binary-encounter-Bethe (BEB) theory on G0W0 levels//ωB97X-D3(BJ) predicts that gaseous LaPhCl2 (name: dichloro(phenyl)lanthanum) (remark: not checked against measurements) has a peak total electron-impact ionization cross section of 26.8 Å² and an electron energy at the peak of the ionization cross section of 68 eV.

DFT (r2SCAN) predicts that N in place of O with additional H near the interface of amorphous SiO2 atop amorphous InGaZnO4 in model 2 (distance from interface 1 into the amorphous InGaZnO4: 6.4 Å) (remark: one site in one model; a nearby site is lower; a lower state of another sort isn't counted; includes a wider rearrangement of the stack; not checked against measurements) has a binding energy (positive if bound) relative to a free H atom (charge +1 before and after) of 3.86 eV.

HSE06 on r²SCAN geometries gives an In atom (bonded to 5 O and 1 H; to 5 O without the defect; 1.93 Å from the defect) at an O vacancy holding one H (charge +1; as H on metal; the missing O was bonded to 1 In and 2 Ga; nearest metals Ga at 1.8 Å, In at 1.9 Å, Ga at 2.8 Å, Ga at 3.3 Å and Ga at 3.4 Å) in amorphous In-Ga-Zn-O (In:Ga:Zn = 2:3:1) (remark: such values missed their lab check, which had only other elements; a learned potential made the glass) a quadrupole coupling C_Q of ¹¹⁵In of 146 MHz.

LAK on r²SCAN geometries gives an O atom (bonded to 3 In and 1 Ga at 1.93 to 2.56 Å) in In-Ga-O in the amorphous phase (In:Ga at. ratio 1:2) (pristine, quenched model 5) (remark: such values missed their lab check; a learned potential made the glass) a quadrupole coupling C_Q of ¹⁷O of 3.25 MHz.

r²SCAN+rVV10 predicts that the etch step *RuI + *I → RuI2(g) (the Ru is an adatom, and takes I from the terrace) on Ru(0001) with 4.0 I/nm² on the terrace (surface area of 1.01 nm² per cell) has a zero-point correction to the activation barrier of -0.01 eV.

optB88-vdW//rev-vdW-DF2 predicts that the reaction NiCp(NO)(g) + 5/2 SiH2I2(g) → NiSi(s) + cyclo[CH(SiI3)CHCHCHCH](g) + 1/2 SiI2(g) + 1/2 I2(g) + NH3(g) + H2O(g) (remark: this method missed its lab check, putting depositions too far uphill) has an electronic reaction energy of -3.12 eV, a reaction free energy with each gas at 1 bar (200 °C) of -2.97 eV, a reaction free energy with each gas at 1 bar (300 °C) of -3.01 eV and a reaction free energy with each gas at 1 bar (400 °C) of -3.06 eV.

DFT (r2SCAN) predicts that interstitial O (O_i) diffusion in molybdenum disilicide (MoSi2) in I4/mmm, no. 139 (O in 2-fold Si coordination at the rate-determining saddle point for three-dimensional diffusion) has a shortest O-Si distance of 1.63 Å, a distance of O from the nearest ideal Si site of 1.31 Å and a length of O's hop of 1.22 Å.

DFT (r2SCAN) predicts that Ni at the Hf position in hafnium silicate (HfSiO4) in I4_1/amd, no. 141 (spin-polarized, total moment 3 μB at charge state +1 and 2 μB at charge state 0) (remark: the spin is unsure; such values missed their lab check) has an effective phonon energy (charge +1, along the +1/0 configuration coordinate) of 37 meV, a relaxation energy (charge 0, from the geometry of charge +1) of 0.79 eV, a Huang Rhys factor (charge 0, from the geometry of charge +1) of 16, an effective phonon energy (charge 0, along the +1/0 configuration coordinate) of 39 meV and an emission width at 0 K (electron capture at charge +1) of 0.52 eV.

DD-PBE0 on HSE06 geometries predicts that B on Al's site next to B on Al's site in wurtzite AlN in P63mc (charge -1, spin 1/2, about C1 symmetry, nucleus: Al with 4 N at 1.90 to 1.96 Å, 3.06 Å from the atom with the most spin) (remark: this charge is never the stable one) has a quadrupole coupling eQVzz/h of ²⁷Al of 4.16 MHz and a net spin on the atom (in its Voronoi cell) of 0.016 electrons.

HSE06 on r²SCAN+rVV10 geometries gives Ba-substituted Pbca ZrO2 (antipolar orthorhombic), Ba/(all cations) = 6.25%, compensating O vacancy site fraction = 3.12% (film constrained in plane to the (001) net of the polar phase, biaxially strained by -2%, own lowest-energy orientation, alloy modeled by one Zr30Ba2O62 SQS) (remark: not checked against measurements) an energy relative to the polar Pca21 film of -44.2 meV per formula unit.

RPBE//r²SCAN+rVV10 predicts that the etch step (*N)2(*NH)SiH + HF(g) + H2O(g) → (*N)(*NH)SiHF + *NH + H2O(g) (HF breaking the Si-N back bond (to *N), with H2O as the proton's relay) on β-Si3N4(0001) with 6.0 Si-H and 6.0 NH per nm² (simulation cell of 1.50 nm²) (remark: not checked against measurements) has a co-adsorption energy of both molecules before reaction (negative if bound) of -0.32 eV, a reaction energy (from the separated reactants to the separated products) of 0.58 eV, a reaction energy (from the separated reactants to the separated products, at the best site found) of -0.15 eV and a reaction energy (from the separated reactants to the adsorbed products, before desorption) of 0.51 eV.

RPBE//r²SCAN+rVV10 gives the etch step (*Si)2(*SiCl)SiCl → the surface without it + SiCl2(g) (SiCl2 leaving, with its neighbour's Cl; doped with P; P in place of a subsurface Si, two bonds from the site) on (2×1) Si(100) with one chlorine atom chemisorbed on each atom of the surface dimers (simulation cell of 1.18 nm²) (remark: r2SCAN+rVV10 missed its lab check on desorption; a state is metallic, and so sensitive to the k-mesh; for the first to leave a perfect terrace; for very heavy doping, and the dopant's effect is uncertain by about 0.1 eV) a reaction energy (to the separated products) of 3.32 eV.

DFT (r2SCAN) gives Ir on Zn's site in zinc-blende ZnSe in F-43m (remark: this charge state isn't settled) a distance from the Ir atom to its nearest neighbour, Se (charge +1) of 2.43 Å and a displacement of the Ir atom from the lattice site (charge +1) of 0.02 Å.

rev-vdW-DF2 predicts that an ordered monolayer of the thiol C12H26S (R-SH → RS* + H*, R = dodecyl, H* on a surface anion) on clean β-Ga2O3 (010) surface (2.91 molecules per square nanometre, with 2 in the computational cell) has a number of gauche bonds in the tails of 0 per cell, a mean number of bonds to the surface of 1.5 per molecule and a mean bond length from the molecule's S to the surface's Ga of 2.33 Å.

RPBE predicts that an adsorbed Zn monomer at a type-B step (triangular microfacet) on Ti(0001) (remark: the same calculation in r2SCAN+rVV10 missed its lab check on barriers) has a hopping barrier on the upper terrace of 0.099 eV, a hopping barrier along the step's foot of 0.298 eV, a barrier for descending the step by a hop, from its upper edge of 0.566 eV, a Ehrlich-Schwoebel barrier by a hop (descent saddle less terrace saddle) of 0.412 eV, a barrier for descending the step by exchange, from its upper edge of 0.445 eV and a Ehrlich-Schwoebel barrier by exchange (descent saddle less terrace saddle) of 0.291 eV.

DFT-PBEsol gives the band of the Hf-O stretch of OH bonded to Hf (mixed with the motion of the slab's own bonds; Hf-O stretch of O bonded to Hf and Si; 2 modes per cell) at the reacting site after the step O-HfI3* + H2O → O-HfI2(OH)* + HI (earlier: HfI4 binds at O-H and loses I as HI) on (101)-oriented alpha-cristobalite SiO2 with 4.9 Q3 Si-OH surface sites per nm² (in-plane cell area of 1.6 nm²) (remark: not checked against measurements; the product may have lower forms; less sure, as it couples to atoms that were held) an infrared intensity (per cell, field normal to the surface) of 5.0 km/mol.

DD-RSH-CAM predicts that Zr at the Ga position in GaAl3P4 in P-43m, no. 215 (alloy with an ordered atomic arrangement) (remark: this method missed its lab check on levels) has a zero phonon line (hole capture at charge 0) of 1.79 eV, a relaxation energy (hole capture at charge 0) of 0.14 eV, a mean phonon energy (hole capture at charge 0) of 47 meV, a lower bound on the Huang Rhys factor (hole capture at charge 0) of 2.9, a classical barrier to nonradiative capture (hole capture at charge 0) of 5.00 eV and an emission peak if radiative (hole capture at charge 0) of 1.65 eV.

LAK ΔSCF on r²SCAN geometries predicts that a hydroxyl's O at interstitial H (charge +1) in amorphous InGaZnO4 of low density (4.75 g/cm³) (remark: a learned potential made the glass; some sites aren't minima in HSE06; some sites include a lasting rearrangement of the glass) has a scatter (1σ) of the core-level O 1s binding-energy shift (over 33 sites) of 0.32 eV.

a mean-field microkinetic model on r²SCAN+rVV10//rev-vdW-DF2 (worse than guessing on published processes) gives thermal ALD of Mo2N on Mo/N-terminated β-Mo2N(001) from MoCl4, then NH3, then H2 (doses: 10 Pa for 2 s then 100 Pa for 10 s then 100 Pa for 10 s, with 5 s purges) (remark: this model missed its lab check; the model lacks some of a nitride's states, so a lack of growth may be false; saturation is unsure, as dense layers rebuild the surface; no growth of Mo2N; that may be false, as this functional puts deposition too far uphill) a net Mo growth per cycle (400 °C) of 0.057 atoms/nm² and a net N growth per cycle (400 °C) of 0.057 atoms/nm².

BEEF-vdW on rescaled rev-vdW-DF2 geometries predicts that O migration (inward) at Al3Ta(110) (Al termination) (O areal density 1.4 nm⁻², from the energetically preferred site in the top 2.15 Å to that 2.15–5 Å below the surface) (remark: not checked against measurements; not the effective barrier, as the route passes a lower minimum that would trap the atom) has an energy of the saddle point relative to the starting site (without zero-point energy) of 0.61 eV.

rev-vdW-DF2 predicts that the reaction AlH(MeCp)* → Al(MeCp)* + H* on Al-terminated D023-ZrAl3(110) has a Al-H distance in the transition state (breaking bond) of 2.45 Å, a magnitude of the transition state's imaginary frequency (rigid slab) of 121 cm-1, a net Bader charge on the adsorbate in the transition state of -0.67 e and a zero-point correction to the forward barrier of -0.02 eV.

PBEsol ΔSCF on r²SCAN+rVV10 geometries predicts that a surface O atom (bonded to 2 H and Hf; donating an H bond to O; 1.1 Å below the adsorbate-free surface's top heavy atom) beside intact adsorbed NbCl5 on a-HfO2 with OH coverage of 6.7 nm⁻² (coverage = 0.84/nm2) (remark: its lab check passed, but had no case like this; one small patch, and a learned potential made the glass; a bond of the surface opens) has a core-level O 1s binding energy (from the vacuum level of the adsorbate-free surface, calibrated to one measured line) of 538.07 eV and a core-level O 1s binding-energy shift (relative to the substrate's own line) of 3.56 eV.

RPBE ΔSCF on r²SCAN+rVV10 geometries predicts that an N atom (bonded to 2 C and W, and to Ta of the surface; one of 2 alike) of intact adsorbed W(NtBu)2(NMe2)2 on distorted form of the adsorbate-free c-TaN(100) surface (coverage = 0.65/nm2) (remark: its lab check passed, but had no case like this; the thin slab distorts; the surface is metastable, as it has a lower form; the slab is probably too thin, so it may be 0.4 eV off; at best metastable, as a reacted form is lower; a bond of the surface opens) has a core-level N 1s binding energy (from the Fermi level, calibrated to one measured line) of 399.03 eV and a core-level N 1s binding-energy shift (relative to the substrate's own line) of 0.58 eV.

r²SCAN+rVV10 gives a shorted FeCAP made of (001)-oriented Pca21 Hf0.5Zr0.5O2 and (111)-oriented, tantalum-terminated TaN electrodes (8 cation planes thick, ordered alloy, rock-salt TaN strained to fit the film, abrupt single-domain model, polarization counted from cubic fluorite, with 1/2 H added for each outermost cation at its top interface, polarized toward the top interface, at the interface that the polarization points toward) (remark: not checked against measurements; an electrode reconstructed) a distance from the film's outermost cations to the electrode's first plane of 2.73 Å, a buckling of the electrode's first plane of 0.47 Å, a Bader charge of the nearer half of the electrode of 3.05 e/nm², a mean Bader charge of the film's outermost H of -0.64 e, a mean Bader charge of the film's outermost O of -1.31 e and a greatest height of the film's H beyond its outermost cations of 1.02 Å.